| formula | space group | system | method | remark | result |
|---|---|---|---|---|---|
| O vacancy with added 2 H near the interface of Hf0.5Zr0.5O2/SiO2 on Si(001) | - | at 0.1 Å from interface 2 into a-Hf0.5Zr0.5O2 (first SiO2/a-Hf0.5Zr0.5O2 interface) | HSE06 | one site in one model | net spin polarization N↑ − N↓ in charge state 0 0.00 Bohr magnetons |
| amorphous In-Ga-Zn oxide (In:Ga:Zn = 1:4:1) | - | O atom (bonded to 1 In and 2 Ga; 3.09 Å from the defect) at an O vacancy (charge +2; the missing O was bonded to 3 Ga; nearest metals Ga at 1.7 Å, Ga at 2.3 Å, Ga at 2.3 Å, Ga at 3.4 Å and Ga at 3.6 Å) | r2SCAN | such values missed their lab check; a learned potential made the glass | C_Q(¹⁷O) 5.82 MHz; quadrupolar asymmetry 0.41 |
| dried a-SiO2 with strained, exposed Si atoms and 1.4 free OH groups per nm² | - | C atom (bonded to H and 2 C; one of 3 alike) of intact adsorbed pyridine, adsorbed at a surface density of 0.69 × 10¹⁴ per cm² | PBEsol ΔSCF on r²SCAN+rVV10 geometries | not checked against measurements; one small patch, and a learned potential made the glass; the surface is metastable, as it has a lower form; less sure, as electrons probably drifted into a level that the hole pulls down | core-level C 1s binding-energy shift relative to C bonded to H and 2 C in gaseous pyridine, a mean over 3 such atoms 1.10 eV |
| amorphous InGaZnO4 of low density (4.75 g/cm³) | - | 14 O atoms (those within 4 Å of the defect) at an O vacancy holding one H (charge -1; as H on metal; the missing O was bonded to 2 In, 1 Ga and 1 Zn; nearest metals In at 1.7 Å, Ga at 2.0 Å, In at 2.4 Å, Zn at 2.7 Å and Zn at 3.4 Å) | r2SCAN | not checked against measurements; a learned potential made the glass; it may ionize in a larger cell; metals trap two of the electrons, and in HSE06 such forms are almost never as stable as charge +1; without the cell's charged background, about 0.2 eV higher per unit of positive charge | mean O 1s ΔBE (initial state, same atoms, defective minus defect-free) -0.06 eV |
| diamond (C) | - | Mg_C-V_C associate, charge -1, spin 3/2, about C2h symmetry, nucleus: C with 4 C at 1.50 to 1.55 Å, 1.5 Å from the atom with the most spin, mean of 4 alike | r²SCAN on HSE06 geometries | the ground state is unsure; in a test radical the isotropic part was over 25% off the all-electron value | isotropic ¹³C hyperfine coupling constant -4.13 MHz; axial component b of the carbon-13 hyperfine tensor (A∥ = a + 2b) 0.66 MHz |
| IrAl/Zn0.67Mg0.33O/IrAl stack in short circuit ((0001)-oriented wurtzite film, Al-terminated (001) electrodes) | - | thickness 8 cation planes, zigzag-chain ordered alloy (minority cation), CsCl-type IrAl electrodes strained to the film's lattice, monodomain | PBEsol on r²SCAN+rVV10 geometries | the same calculation in HSE06 missed its lab check; the electrode is strained by up to 6.2%; an interface reacted; a band edge is near the Fermi level in r2SCAN+rVV10, so carriers may spill into the film | φBn at the interface where P points from the electrode into the film -0.97 eV; electron SBH at the interface on the head side of the polarization vector -0.39 eV; hole barrier Φh at the interface with negative bound polarization charge 2.57 eV; depth of the valence-band maximum below the electrode Fermi level (P toward the interface) 1.99 eV |
| 3C-SiC | - | Cu_Si center, spin-polarized, total moment 3 μB at charge state 0 and 2 μB at charge state -1 | r²SCAN + one-dimensional multiphonon theory with HSE06 coupling | the spin is unsure; other routes probably dominate; such values missed their lab check badly, and real capture can be far faster | direct nonradiative multiphonon hole capture cross section at T = 300 K, initial charge state -1 1.7e-18 cm² |
| neutral Si–N bond hydrolysis in SiF3–NHBH2 (SiBN cluster model) in water | - | pure water, 3 explicit water molecules added, via the associative pathway | r²SCAN-D4/SMD//B3LYP-D4 | this method missed its lab check; the change with temperature is unreliable; ωB97M-V's Si-N barriers are far below those from measured etch rates | log10 of the reaction rate per bond in 1/s from the Eyring equation for pure water at 80 °C 5.8; log10 of the reaction rate per bond in 1/s from the Eyring equation for pure water at 160 °C 5.6 |
| Ga-Zn-O in the amorphous phase (Ga:Zn at. ratio 2:1) | - | O atom (bonded to 2 Ga and 1 Zn at 1.82 to 1.97 Å) (the higher in coupling of 2 such), defect-free, melt-quenched sample 8 | LAK on r²SCAN geometries | such values missed their lab check; a learned potential made the glass | C_Q(¹⁷O) 5.56 MHz |
| S/Ta(110) (single adatom) | - | - | r²SCAN+rVV10 | not checked against measurements | atomic adsorption energy with respect to the isolated atom (negative means binding) -7.029 eV |
| crystalline GaAs (F-43m) containing 6.25 Sc_Ga impurities per hundred Ga sites (1.4×10²¹ cm⁻³) | - | periodically repeated neutral dopants, lattice constants fixed at the undoped r2SCAN values, no SOC | TASK on r²SCAN geometries | not checked against measurements | mean energy of the Sc d level in the conduction band relative to the VBM 3.02 eV; E_min − E_VBM for the Sc d level in the conduction band 2.07 eV; E_max(Sc d level in CB) − Ev 4.60 eV; Sc d-level filling in the conduction band 0.0 %; proportion of the scandium d level in the conduction band residing on scandium 48 % |
| TiN | Fm-3m, #225 | vacancy-assisted Y migration, substitutional on the Ti site, paired with V_Ti | PBEsol on r²SCAN geometries | the same calculation in r2SCAN missed its lab check | diffusion activation energy at constant vacancy concentration 3.69 eV |
| otherwise hydrogen-terminated Ge(001) 2x1 surface | - | reaction CH3* + H* → CH4(g) (recombinative desorption) at facing atoms of two dimer rows (Ge-CH3 and Ge-H), lateral cell area of 2.56 nm² | HSE06-D3(BJ)//r²SCAN+rVV10 | r2SCAN+rVV10 missed its lab check on barriers | activation energy Ea 2.41 eV; reverse activation barrier measured from the adsorbed final state 1.21 eV |
| amorphous In-Zn oxide (In:Zn = 5:1) | - | In atom (bonded to 5 O; to 6 O without the defect; 2.34 Å from the defect) at an O vacancy holding two H (charge 0; as two H on metals; the missing O was bonded to 3 In; nearest metals In at 1.8 Å, In at 2.2 Å, In at 2.3 Å, In at 3.1 Å and In at 3.3 Å) | LAK on r²SCAN geometries | such values missed their lab check, which had only other elements; a learned potential made the glass; includes a lasting rearrangement of the glass | ¹¹⁵In quadrupole coupling C_Q (eQV_zz/h) -98 MHz |
| gas-phase protolysis Ni(CH2CHCH2)Cp + H2O2 → Ni(OOH)Cp + CH3CHCH2 | - | - | transition-state theory with Eckart tunneling on ωB97M-V//ωB97X-D3(BJ) | this method missed its lab check on rates; needs a change of spin, so may be far slower; another path, which needs no crossing of spins, may set the rate | log_10(reactive collisions/total collisions) at 100 °C for the triplet path in the high-P limit -11.9; log_10(reactive collisions/total collisions) at 200 °C for the triplet path in the high-P limit -10.2; log_10(reactive collisions/total collisions) at 300 °C for the triplet path in the high-P limit -9.1; log_10(reactive collisions/total collisions) at 400 °C for the triplet path in the high-P limit -8.3 |
| Cl/Ag(100) (single adatom) | - | - | r²SCAN+rVV10 | - | distance to the closest Ag atom at the energetically most favorable site 2.73 Å; vertical distance above the outermost atom of the clean surface, at the minimum-energy site 1.80 Å; QTAIM (Bader) charge at the minimum-energy site -0.58 e; absolute value of the Hirshfeld-projected spin moment on the adatom, most stable site 0.00 Bohr magnetons |